Within r²SCAN+rVV10, one Xe atom in amorphous phase of GeS2 (remark: not checked against measurements; a learned potential made the glass) is found to have a solution energy at the lowest site (from the free gas, negative if bound, median over 5 cells) of -0.17 eV and a solution energy at the lowest site with zero-point energy (from the free gas, negative if bound, median over 5 cells) of -0.16 eV.
One Ar atom in amorphous phase of Y2O3 was studied in PBE0-D3(BJ) on r²SCAN+rVV10 geometries (remark: not checked against measurements; a learned potential made the glass), where its solution energy at the lowest site (from the free gas, negative if bound, median over 5 cells) equals 0.96 eV.
Within r²SCAN+rVV10, one Kr atom in amorphous GeSe2 (remark: not checked against measurements; a learned potential made the glass; in some cells counted from a lower form of the glass) is found to have a solution energy at the lowest site (from the free gas, negative if bound, median over 5 cells) of -0.18 eV and a solution energy at the lowest site with zero-point energy (from the free gas, negative if bound, median over 5 cells) of -0.17 eV.
Within r²SCAN on r²SCAN+rVV10 geometries, one triplet O2 molecule in amorphous phase of Nb2O5 (remark: not checked against measurements; a learned potential made the glass; the search can miss sites where the gas takes an electron or reacts; in some cells counted from a lower form of the glass) is found to have a solution energy at the lowest site (from the free gas, negative if bound, median over 5 cells) of 0.13 eV.
Within rev-vdW-DF2 on r²SCAN+rVV10 geometries, one Cl2 molecule in organosilicate glass (SiCOH) with CH3/Si = 1 (Si22C22O33H66 model) (remark: not checked against measurements; the glass is a bond-switching model; for the intact gas, which may also react with the glass) is found to have a solution energy at the lowest site (from the free gas, negative if bound, median over 5 cells) of -0.32 eV.